First-principles data

With r²SCAN, we obtain for AsAu$_3$ [Pm$\bar{3}$m] a heat of formation of 0.39 eV atom⁻¹.
Calculations on CaPdAgZn [R3m] with SOGGA yield a heat of formation of -0.34 eV atom⁻¹.
With WC, we obtain for BBaBiS$_4$ [C2/m] (remark: doubtful: it includes the strain energy of another functional's geometry) a heat of formation of -1.03 eV atom⁻¹.
With PET-MAD-S 1.6 (machine-learned potential), we obtain for Ga$_3$Ti$_2$Zn [R$\bar{3}$m] a heat of formation of -0.34 eV atom⁻¹.
Calculations on LiBa2CuP2 [P-6m2] with PET-MAD-S 1.6+D3(BJ) (machine-learned potential) yield a heat of formation of -1.00 eV atom⁻¹.
Calculations on Ti2WAl [P4/mmm] with LDA yield a heat of formation of -0.30 eV atom⁻¹.
With PET-OMAD-S (machine-learned potential), we obtain for AlCaPt$_2$Sc [I$\bar{4}$m2] a heat of formation of -1.00 eV atom⁻¹.
With RPA@r2SCAN, we obtain for AgLiS [F$\bar{4}$3m] a heat of formation of -0.81 eV atom⁻¹.
Calculations on As$_3$Hf$_2$Si [P$\bar{4}$m2] with PBEsol yield a heat of formation of -0.80 eV atom⁻¹.
Calculations on Ba$_2$FeLi [R3m] with r²SCAN (remark: not the ground state) yield a heat of formation of 0.42 eV atom⁻¹.
With LDA, we obtain for AuC$_2$Hf$_4$P [P$\bar{6}$m2] a heat of formation of -0.98 eV atom⁻¹.
Calculations on CsGaBr3 [C2/m] with PBEsol yield a heat of formation of -1.39 eV atom⁻¹.
With r²SCAN, we obtain for AgMg$_2$Pt [Fm$\bar{3}$m] a heat of formation of -0.58 eV atom⁻¹.
With WC, we obtain for Ga$_2$P$_4$SiZn [I$\bar{4}$2m] a heat of formation of -0.34 eV atom⁻¹.
Calculations on Al3InO4Cl4 [Fmm2] with LDA yield a heat of formation of -2.42 eV atom⁻¹.
Calculations on B$_3$InN$_4$ [Cm] with PBEsol yield a heat of formation of -0.68 eV atom⁻¹.